Calculated properties

optB88-vdW//r2SCAN+rVV10 run on clean TiN(100), octylphosphonic acid adsorbed, 1.78 nm² cell (remark: not checked against measurements; crowded by its periodic images; the adsorbed molecule has all but reacted) finished: energy of molecular adsorption, with negative values meaning bound = -2.08 eV
optB88-vdW//r2SCAN+rVV10 run on a-SiO2 (4.1 OH/nm²), bis(2,4-dimethylpentadienyl)ruthenium adsorbed on a full inhibitor layer of acetic acid (bound by AcOH + OH* → C2H3O2* + H2O; 3.4 per nm²), 1.45 nm² cell (remark: not checked against measurements; one patch of a glass that a learned potential made; the slab has a lower form) finished: energy of molecular adsorption, with negative values meaning bound = -1.02 eV
r2SCAN+rVV10 run on β-Si3N4(0001) surface terminated with 6.0 OH nm⁻² and 6.0 NH nm⁻², trimethoxy(propyl)silane adsorbed, 1.50 nm² cell (remark: not checked against measurements; the slab has a lower form) finished: energy of molecular adsorption, with negative values meaning bound = -1.06 eV
r2SCAN+rVV10 run on bare Ru(0001), dichlorobis(cyclopentadienyl)hafnium adsorbed on a full inhibitor layer of (dimethylamino)trimethylsilane (bound by SiMe3(NMe2) → SiC5H14N* + ½ H2; 1.9 per nm²), 1.57 nm² cell (remark: not checked against measurements) finished: energy of molecular adsorption, with negative values meaning bound = -0.57 eV
rev-vdW-DF2//r2SCAN+rVV10 run on a-HfO2 (6.7 OH/nm²), trimethoxy(phenyl)silane adsorbed, 1.19 nm² cell (remark: not checked against measurements; includes a surface proton's move; one patch of a glass that a learned potential made) finished: energy of molecular adsorption, with negative values meaning bound = -1.35 eV
r2SCAN+rVV10 run on amorphous TiO2 with 4.1 OH per nm², H2O adsorbed on a full inhibitor layer of butanethiol (bound by BuSH + OH* → C4H9S* + H2O; 2.7 per nm²), 1.46 nm² cell (remark: this method missed its lab check on layers' densities and losses; one patch of a glass that a learned potential made) finished: energy of molecular adsorption, with negative values meaning bound = -0.87 eV
RPBE//r2SCAN+rVV10 run on bare Cu(111), H2O adsorbed on a full inhibitor layer of 3-hexyne (bound by hexyne → C6H9* + ½ H2; 2.7 per nm²), 1.48 nm² cell (remark: r2SCAN+rVV10 missed its lab check on layers' densities and losses) finished: energy of molecular adsorption, with negative values meaning bound = 0.18 eV
r2SCAN+rVV10 run on pristine W(110), pentakis(dimethylamido)tantalum adsorbed on a full inhibitor layer of acetylacetone (enol) (bound by Hacac → C5H7O2* + ½ H2; 2.7 per nm²), 1.48 nm² cell (remark: not checked against measurements) finished: energy of molecular adsorption, with negative values meaning bound = -0.83 eV
rev-vdW-DF2//r2SCAN+rVV10 run on pristine Mo(110), MoO2Cl2 adsorbed on a full inhibitor layer of (diethylamino)trimethylsilane (bound by SiMe3(NEt2) → C4H10N* + SiC3H9*; 1.3 per nm²), 1.54 nm² cell (remark: not checked against measurements) finished: energy of molecular adsorption, with negative values meaning bound = -0.99 eV
ωB97M-V//r2SCAN+rVV10 run on a-Al2O3 (7.2 OH/nm²), HfCl4 adsorbed on a full inhibitor layer of aniline (bound by aniline + OH* → C6H6N* + H2O; 4.5 per nm²), less one molecule per cell,, 1.11 nm² cell (remark: not checked against measurements; one patch of a glass that a learned potential made; the slab has a lower form) finished: energy of molecular adsorption, with negative values meaning bound = -1.87 eV
rev-vdW-DF2//r2SCAN+rVV10 run on a-Ta2O5 (4.7 OH/nm²), RuO4 adsorbed, 1.27 nm² cell (remark: not checked against measurements; one patch of a glass that a learned potential made; the slab has a lower form) finished: energy of molecular adsorption, with negative values meaning bound = -0.52 eV
r2SCAN+rVV10 run on hydroxylated m-ZrO2(-111), bridging OH coverage 4.5 nm⁻², tetrakis(dimethylamido)zirconium adsorbed on a full inhibitor layer of (dimethylamino)trimethylsilane (bound by SiMe3(NMe2) + H* → SiC3H9* + C2H7N; 3.0 per nm²), 1.33 nm² cell (remark: not checked against measurements) finished: energy of molecular adsorption, with negative values meaning bound = -0.71 eV
optB88-vdW//r2SCAN+rVV10 run on pristine Pt(111), bis(ethylbenzene)molybdenum adsorbed, 1.07 nm² cell (remark: not checked against measurements; a structure isn't fully relaxed; crowded by its periodic images; its electronic state is in doubt; the adsorbed molecule has a nearly broken bond) finished: energy of molecular adsorption, with negative values meaning bound = -2.89 eV
optB88-vdW//r2SCAN+rVV10 run on disordered RuO2 layer on Ru(0001), with 3.8 OH per nm² (a model of ruthenium's native oxide), tetrakis(dimethylamido)hafnium adsorbed on a full inhibitor layer of acetic acid (bound by AcOH + OH* → C2H3O2* + H2O; 3.8 per nm²), 1.57 nm² cell (remark: not checked against measurements; its electronic state is in doubt; one patch of a glass that a learned potential made) finished: energy of molecular adsorption, with negative values meaning bound = -1.46 eV
r2SCAN+rVV10 run on pristine Co(0001), tetrakis(dimethylamido)hafnium adsorbed on a full inhibitor layer of butanethiol (bound by BuSH → C4H9S* + ½ H2; 6.1 per nm²), less one molecule per cell,, 1.47 nm² cell (remark: not checked against measurements) finished: energy of molecular adsorption, with negative values meaning bound = -0.62 eV